Simulation summary

r2SCAN gives orthorhombic O$_{4}$RhV (#18) a formation energy per atom of -1.80 eV/atom.
r2SCAN predicts that orthorhombic Li$_{2}$O$_{2}$Zn (#43) has a formation energy per atom of -1.82 eV/atom.
r2SCAN+U predicts that rhombohedral F$_{6}$Li$_{2}$MnV (#146) has a formation energy per atom of -3.03 eV/atom.
r2SCAN+U predicts that Bi2MoO6 (Pca21) has a formation energy per atom of -1.72 eV/atom.
r2SCAN+rVV10 gives CsInBr3 (Fm-3m) a formation energy per atom of -1.41 eV/atom.
r2SCANh gives orthorhombic O$_{2}$Ti (#64) a formation energy per atom of -3.32 eV/atom. Experimentally, O2Ti (rutile, P42/mnm) has a formation enthalpy of -944 kJ/mol (298 K).
PBE predicts that tetragonal B$_{4}$EuRe$_{4}$ (#86) has a formation energy per atom of -0.30 eV/atom.
PBE gives rhombohedral Gd$_{2}$SSi (#166) a formation energy per atom of -1.38 eV/atom.